F_i in a supercell of amorphous HfO2 between TiN(001) electrode slabs, 1.7 Å from the outermost electrode layer at interface 1, areal density 8.6×10¹³ cm⁻²; r2SCAN meta-GGA (remark: one site in one model; includes a wider rearrangement of the stack; only its sign was checked against measurements); shift of the electron barrier (positive if the effective work function rises) 0.24 eV
F on O's site in a stack of amorphous Al2O3 between TaN(001) electrodes, 2.0 Å from the electrode's outer plane at interface 1, at a site bonded to 2 Al + 1 Ta, 8.0×10¹³ per cm²; r2SCAN meta-GGA (remark: one site in one model; only its sign was checked against measurements); shift of the electron barrier (positive if the effective work function rises) -0.22 eV
H_O in a-Al2O3 between molybdenum electrodes with (110) surfaces, 0.9 Å from the outermost electrode layer at interface 1, site with 1 Al + 3 Mo nearest neighbours, areal density 8.9×10¹³ cm⁻²; DFT (PBEsol) (remark: one site in one model; the defect moves or rebonds away from this site; includes a wider rearrangement of the stack; another form of the defect shifts it differently; only its sign was checked against measurements); shift of the electron barrier (positive if the effective work function rises) -0.11 eV
F interstitial in a stack of monoclinic ZrO2(010) between two TiN(001) electrodes, 1.9 Å from the outermost electrode layer at interface 1, areal density 9.2×10¹³ cm⁻²; LAK (remark: one site in one model; the defect moves or rebonds away from this site; only its sign was checked against measurements); shift of the electron barrier (positive if the effective work function rises) 0.07 eV
N on O's site in a stack of amorphous SiO2 between Pt(111) electrodes, 1.3 Å from the electrode's outer plane at interface 1, at a site bonded to 2 Pt + 1 Si, 9.9×10¹³ per cm²; HSE06 hybrid DFT (remark: one site in one model; run without spin; only its sign was checked against measurements); shift of the electron barrier (positive if the effective work function rises) -0.15 eV
C on O's site in a stack of amorphous Al2O3 between Ru(0001) electrodes, 1.3 Å from the electrode's outer plane at interface 1, at a site bonded to 2 Al + 1 Ru, 10.5×10¹³ per cm²; DFT (PBEsol) (remark: one site in one model; the defect moves or rebonds away from this site; only its sign was checked against measurements); shift of the electron barrier (positive if the effective work function rises) -0.13 eV
C on O's site in a stack of monoclinic HfO2(010) between W(110) electrodes, 1.4 Å from the electrode's outer plane at interface 1, at a site bonded to 1 Hf + 2 W, 9.4×10¹³ per cm²; HSE06 hybrid DFT (remark: one site in one model; the defect moves or rebonds away from this site; includes a wider rearrangement of the stack; only its sign was checked against measurements); shift of the electron barrier (positive if the effective work function rises) 0.04 eV
Y on Si's site in a stack of amorphous SiO2 between Mo(110) electrodes with 1.8 more O per nm², in the a-SiO2 dielectric, 3.9 Å from the terminating plane of the electrode at interface 1, first shell of 4 O, density per area 8.9×10¹³ cm⁻²; DFT (PBEsol) (remark: one site in one model; the defect moves or rebonds away from this site; includes a wider rearrangement of the stack; only its sign was checked against measurements); shift of the electron barrier (positive if the effective work function rises) 0.42 eV
interstitial N in a Ti3AlC(001)/m-HfO2(001)/Ti3AlC(001) stack, in the outermost electrode plane at interface 1, 7.5×10¹³ cm⁻²; r2SCAN meta-GGA (remark: one site in one model; only its sign was checked against measurements); shift of the electron barrier (positive if the effective work function rises) -0.02 eV
interstitial H in a TaN(001)/m-HfO2(001)/TaN(001) stack, 1.8 Å from the outermost electrode layer at interface 1, areal density 7.5×10¹³ cm⁻²; r2SCAN meta-GGA (remark: one site in one model; includes a wider rearrangement of the stack; only its sign was checked against measurements); shift of the electron barrier (positive if the effective work function rises) 0.03 eV
oxygen vacancy in Pt(111)/a-HfO2/Pt(111) stack, in the a-HfO2 dielectric, 3.5 Å from the terminating plane of the electrode at interface 1, first shell of 3 Hf, density per area 9.9×10¹³ cm⁻²; HSE06 hybrid DFT (remark: one site in one model; includes another atom's leaving its site; run without spin; only its sign was checked against measurements); shift of the electron barrier (positive if the effective work function rises) -0.47 eV
Ru on Si's site in a stack of amorphous SiO2 between Ru(0001) electrodes with 1.1 more O per nm², 2.1 Å from the electrode's outermost atomic layer at interface 1, bonded to 4 O, 10.5×10¹³ cm⁻²; HSE06 hybrid DFT (remark: one site in one model; includes another atom's leaving its site; a lower electronic state wasn't used; includes a false magnetism of the electrode; only its sign was checked against measurements); shift of the electron barrier (positive if the effective work function rises) 0.79 eV
N on O's site in a stack of amorphous HfO2 and amorphous SiO2 between TiN(001) electrodes with 1.7 more O per nm², 2.0 Å from the electrode surface plane at interface 1 (a-HfO2), coordinated by 2 Hf + 1 Ti, 8.6×10¹³ cm⁻²; HSE06 hybrid DFT (remark: one site in one model; only its sign was checked against measurements); shift of the electron barrier (positive if the effective work function rises) 0.05 eV
oxygen interstitial in a TiN(001)/amorphous Al2O3/TiN(001) sandwich with 5.2 additional oxygen atoms per nm², 1.7 Å from the outermost electrode layer at interface 1, areal density 8.6×10¹³ cm⁻²; LAK (remark: one site in one model; the defect moves or rebonds away from this site; includes another atom's leaving its site; includes a wider rearrangement of the stack; only its sign was checked against measurements); shift of the electron barrier (positive if the effective work function rises) -0.51 eV
Cl_O in orthorhombic Hf0.5Zr0.5O2 between TiN(111) electrodes with 5.6 extra O per nm², 1.6 Å from the outermost electrode layer at interface 2, site with 3 Ti + 1 Zr nearest neighbours, areal density 6.3×10¹³ cm⁻²; DFT (PBEsol) (remark: one site in one model; the oxide holds a little charge at the Fermi level; only its sign was checked against measurements); shift of the electron barrier (positive if the effective work function rises) -0.08 eV
O vacancy in a stack of monoclinic HfO2(010) sandwiched between Mo(110) electrodes, 1.6 Å from the outermost electrode layer at interface 1, site with 2 Hf + 2 Mo nearest neighbours, areal density 9.4×10¹³ cm⁻²; HSE06 hybrid DFT (remark: one site in one model; only its sign was checked against measurements); shift of the electron barrier (positive if the effective work function rises) 0.04 eV